Computed values

formula, symmetry, case, theory, remark, result
β-Si3N4, P6_3/m, "vacancy-hydrogen pair (V_N–H_i), on the N site with 3 Si neighbours at a mean 1.73 Å, net spin 1 μB at charge +1 and 0 μB at charge 0, in a metastable form at charge +1", DFT-r2SCAN, one charge is never the lowest (negative U), "generalised configuration coordinate offset ΔQ between the +1 and 0 charge states 2.76 amu^½ Å; max. atomic displacement, +1/0 0.34 Å"
hydroxylated hexagonal La2O3(0001) (10.0 OH/nm²), -, "surface O atom (bonded to H and 2 La; 0.1 Å above the adsorbate-free surface's top heavy atom) beside the adsorbed product of the step O-Zr(NEtMe)3* + H2O → O-Zr(NEtMe)2(OH)* + HNEtMe (earlier: Zr(NEtMe)4 binds at O-H and loses NEtMe as HNEtMe), coverage 0.83 per nm²", HSE06 ΔSCF on r2SCAN+rVV10 geometries, "its lab check passed, but had no case like this; one of several forms of this termination; the surface is metastable, as it has a lower form; the product may have lower forms; a little less sure, as it converged slowly", binding energy Eb of the oxygen 1s level with respect to the vacuum level of the surface without adsorbates (calibrated to one measured line) 534.36 eV
the reaction CH3CH(CH)NC(CH3)NCH(CH2)CH3* + O* → CH3CH(CH)NC(CH3)NCH(CH)CH3* + OH* on Co(0001), -, -, rev-vdW-DF2, "the barrier may be far too high, as the path may not begin at the reactant's lowest pose", zero-point energy correction to the forward activation energy -0.14 eV
Si-N cleavage reaction in the SiN_x wet etch by aqueous H3PO4 (model cluster SiF3-N(SiH3)2), -, "4 further explicit waters, etchant at 1 mol/L, associative path", r2SCAN-D4/SMD//B3LYP-D4, this method missed its lab check, Gibbs free energy change from the separated reactants to the product complex at 25 °C -16.2 kJ mol⁻¹
the sublimation 1/2 In2(C12H26N2O2)2(Me)2(s) → InC13H29N2O2(g) (C12H26N2O2 has SMILES CN(C)CCN(CC(C)(C)[O-])CC(C)(C)[O-]), -, "molecular crystal, space group P21/c, 2 formula units per primitive cell, hypothetical packing copied from the Al analogue", r2SCAN-D4//rev-vdW-DF2, the same calculation in rev-vdW-DF2 missed its lab check on differences between like compounds, "static sublimation energy without vibrational contributions 147.4 kJ mol⁻¹; molar enthalpy of sublimation at T = 298 K, taken as the electronic sublimation energy minus 2RT 142.5 kJ mol⁻¹"
amorphous In-Ga-Zn oxide (In:Ga:Zn = 3:1:1), -, "In atom (bonded to 6 O at 2.10 to 2.35 Å), defect-free, quenched sample 8", LAK on r2SCAN geometries, "such values missed their lab check, which had only other elements; a learned potential made the glass", C_Q(¹¹⁵In) -197 MHz
diamond cubic Si, Fd-3m, "gold-sulfur pair (Au_Si–S_Si), net spin 2 μB at charge +1 and 1 μB at charge 0", r2SCAN + one-dimensional multiphonon theory with HSE06 coupling, "the spin is unsure; the carrier changes its orbital on the way; from an extrapolated curve; other routes probably dominate; such values missed their lab check badly, and real capture can be far faster", "direct multiphonon hole capture cross-section at 300 K, charge state 0 2.2e-15 cm²"
the reaction cyclo[CH2CH2CH2CH2CH]* → cyclo[CH2CH2CH2CHCH]* + H* on Si-terminated Mo5Si3(110), -, -, RPBE//rev-vdW-DF2, -, activation energy from the adsorbed reactant 1.27 eV
decomposition of adsorbed Hf(NH2)I to adsorbed HfI and adsorbed NH2 on Hf/N-terminated HfN(100), -, -, harmonic transition-state theory on rev-vdW-DF2, this method missed its lab check on barriers, "log10 of the forward rate coefficient in s⁻¹ at 200 °C -3.8; log10 of the forward rate coefficient in s⁻¹ at 300 °C -0.9; log10 of the forward rate coefficient in s⁻¹ at 400 °C 1.1; lg(k_rev/s⁻¹) at 300 °C, site-normalised, unit coverages 11.8"
Ti-O bond breaking by H2PO4⁻(aq) in TiO2 modeled as a Ti(OH)3-OTi(OH)3 cluster, -, "3 further explicit waters, etchant at 1 mol/L, a path on which the metal first binds the new group", LC-ωPBE-D3(BJ)/SMD//B3LYP-D4, "this method missed its lab check; includes the metal's uptake of water; the metal may hold too few waters; forms with a further bridge, which can be much lower, were left out", "Gibbs free energy of the intermediate (bond intact, new non-water ligand on the metal) relative to the separated reactants at 25 °C -38.1 kJ mol⁻¹; Gibbs free energy change ΔG on going from the separated reactants to the second TS (Ti–O scission) at 25 °C 6.3 kJ mol⁻¹; Gibbs free energy change from the separated reactants to the product complex at 25 °C -1.4 kJ mol⁻¹"
IrSi, Pnma, "MnP-type structure, axes b < a < c, in tension along [010], other stresses relaxed", DFT-r2SCAN, -, ΔV/V0 at 1% tensile strain 0.3 %; ΔV/V0 at 2.5% tensile strain 0.8 %; ΔV/V0 at 5% tensile strain 1.4 %; ΔV/V0 at 7.5% tensile strain 2.2 %; ΔV/V0 at 10% tensile strain 2.8 %; ΔV/V0 at 12.5% tensile strain 3.5 %
Sc in place of one Si atom in the top plane of the Si-terminated NbSi2(10-12) surface, -, -, r2SCAN+rVV10 on rescaled rev-vdW-DF2 geometries, the same calculation in rev-vdW-DF2 missed its lab check on pure metals, "ΔE_sub (Sc from Sc(s), Si to Si(s)) 0.56 eV; segregation energy E_seg with respect to the same type of site at a depth of 4.1 Å (negative if this site is favoured) -0.75 eV"